Simulation summary

At the HSE06 on r2SCAN geometries level, an O atom (bonded to 1 In and 2 Ga; 2.78 Å from the defect) at an O vacancy holding two H (charge 0; as two H on metals; the missing O was bonded to 2 In and 1 Zn; nearest metals In at 2.0 Å, In at 2.1 Å, Zn at 2.2 Å, Ga at 2.9 Å and Zn at 3.3 Å) in amorphous InGaZnO4 (cooled at 3 K/ps) (remark: such values missed their lab check; a learned potential made the glass) shows a ¹⁷O NMR quadrupolar coupling parameter C_Q of 5.50 MHz.
According to r2SCAN+rVV10 + harmonic transition-state theory on rescaled r2SCAN geometries and vibrations, migration of the fluorine interstitial in Mo3Al in Pm-3n (remark: not checked against measurements) has a log10 of the diffusion coefficient in m²/s at 100 °C of -12.2, a log10 of the diffusion coefficient in m²/s at 400 °C of -9.8, a log10 of the diffusion coefficient in m²/s at 800 °C of -8.7, an effective activation energy of diffusivity, −kB d(ln D)/d(1/T), at 400 °C of 0.39 eV and a log₁₀[D₀/(m² s⁻¹)] at 400 °C of -6.9.
At the r2SCAN+rVV10 level, the reaction Al-O + CH3OH → Al-OCH3 + H-O of one molecule with one Al-O bond in glassy Al2O3 (at one 2.08 Å bond picked for a low transition state, with the attacked Al bonded to 5 O, and the leaving O to 3 Al at angles of 88° and 125° to the bond) (remark: this method missed its lab check on reaction energies; a learned potential made the glass; other bonds change too; the search is unsure in glasses with a metal; the attacked bond doesn't fully break) shows a change in Gibbs free energy on reaction at 1 bar per gaseous species and 25 °C of 1.29 eV, a change in Gibbs free energy on reaction at 1 bar per gaseous species and 400 °C of 2.06 eV and a change in Gibbs free energy on reaction at 1 bar per gaseous species and 900 °C of 3.04 eV.
At the r2SCAN + Landauer transport level, interstitial carbon at the asymmetric 35.4° Σ27 grain boundary (1 -4 1)/(-11 -4 5) in face-centred cubic rhodium (site ranked 41 of 129 from the most stable by a learned potential, 1.09 solute atoms per nm²) (remark: this method missed its lab check on pure metals' clean boundaries) shows an impurity-induced excess boundary resistance (resistance × area) of 0.025 fΩ m², an areal resistance of 0.470 fΩ m², an average reflection probability R for electrons incident from the (1 -4 1) grain of 52.7 %, an average reflection probability R for electrons incident from the (-11 -4 5) grain of 52.3 % and a Landauer conductance per unit area of 1.118 ×10¹⁵ S/m².
At the rev-vdW-DF2 level, the band of the N-H stretch of NH bonded to two Si (one mode per cell) at the reacting site after the step N-HfCl3* + NH3 → N-HfCl2(NH2)* + HCl (earlier: HfCl4 binds at N-H and loses Cl as HCl) on β-Si3N4(0001) (NH2: 6.0 nm⁻², NH: 6.0 nm⁻²) (1.5 nm² cell) (remark: not checked against measurements; the product may have lower forms) shows an IR intensity per cell with the field normal to the surface of 12 km/mol.
At the HSE level, a molybdenum interstitial defect in monoclinic hafnia in P21/c (net spin 1 μB at charge +5 and 2 μB at charge +4) (remark: the spin is unsure; an unsure charge correction; such energies were too low in their lab check) shows a vertical optical emission energy, conduction band to defect, charge +5 before capture of 3.44 eV and a vertical absorption energy for exciting an electron from the defect at charge +4 to the conduction band of 5.36 eV.
At the rev-vdW-DF2 level, substitutional O on the Se site of freestanding single-layer Janus MoSSe (2H phase) (remark: not checked against measurements) shows a formation energy of the neutral defect relative to gas-phase O2 and solid Se of -1.88 eV.
At the r2SCAN with HSE06 band edges level, a germanium atom occupying a silicon lattice site in low quartz (silicon dioxide) shows a q_max (stable charge states) of 0.00 e and a lowest value of q among the stable charge states of -2 e.
According to r2SCAN on HSE06 geometries, a rhenium substitutional in diamond cubic silicon in Fd-3m (charge 0, spin 1/2, about D2d symmetry, nucleus: Si with 4 Si at 2.35 to 2.36 Å, 3.86 Å from the atom with the most spin, mean of 8 alike) (remark: a mean over unlike nuclei or directions) has an integrated spin magnetization in the atom's Voronoi volume of 0.016 electrons.
At the ωB97M-V//PBE0-D3(BJ) level, the gas-phase reaction Ti(OMe)3(OEt) → TiH(OMe)3 + MeCHO (remark: not checked against measurements; the saddle lies below the separated products) shows a one-step enthalpy of the transition state relative to the reactants at 298 K of 198.2 kJ/mol, a Gibbs free energy of activation at 298 K and 1 bar (one step) of 203 kJ/mol, a Gibbs free energy of activation at 500 K and 1 bar (one step) of 203 kJ/mol and a Gibbs free energy of activation at 700 K and 1 bar (one step) of 202 kJ/mol.
At the r2SCAN-D4//ωB97X-D3(BJ) level, the gas-phase dissociative electron attachment e⁻ + PCl2(OiPr) → PCl(OiPr) + Cl⁻ (remark: not checked against measurements) shows a thermodynamic energy threshold E_thr at 0 K of -0.03 eV.
At the r2SCAN-D4//ωB97X-D3(BJ) level, the gas-phase dissociative ionization e⁻ + GeCl(OEt) → GeCl⁺ + OEt + 2 e⁻ (remark: not checked against measurements; a structure keeps a stray imaginary mode) shows a thermodynamic energy threshold E_thr at 0 K of 11.23 eV.
According to PBEsol + dilute-defect thermodynamics, an aluminum vacancy defect in Al5W in P6322 (site of multiplicity 2 and symmetry 3.2, lowest such form found) (remark: the same calculation in r2SCAN missed its lab check on diffusion in compounds) has an effective formation energy at 300 °C in the stoichiometric crystal of 1.68 eV, an apparent activation energy of defect formation at 300 °C for a 0.2 at.% Al excess of 1.93 eV and an apparent activation energy of defect formation at 300 °C for a 0.2 at.% W excess of 1.43 eV.
According to r2SCAN-D4/SMD//B3LYP-D4 with no outer waters, the octahedral-to-trigonal-bipyramidal coordination change from singlet [GaCl2(H2O)4]⁺ to singlet [GaCl2(H2O)3]⁺ in water (balanced by liquid water) (remark: not checked against measurements) has a standard ΔG at 25 °C of 15.9 kJ/mol.
According to rev-vdW-DF2, the reaction BO* → B* + O* on Al-terminated RuAl(100) (remark: not checked against measurements) has a surface reaction energy ΔE, each adsorbate in its own cell of 1.46 eV.
According to DD-RSH-CAM, a platinum atom occupying an aluminum lattice site in wurtzite aluminum nitride (remark: spin-orbit coupling matters here, and is left out; less sure for a partly filled d or f shell) has a charge-state transition level (3+/2+) referenced to the VBM of 0.37 eV, a charge-state transition level (3+/2+) under the CBM of 6.03 eV, a charge-state transition level (2+/+) referenced to the VBM of 1.03 eV, a charge-state transition level (2+/+) under the CBM of 5.37 eV, a charge-state transition level (+/0) referenced to the VBM of 2.00 eV and a charge-state transition level (+/0) under the CBM of 4.39 eV.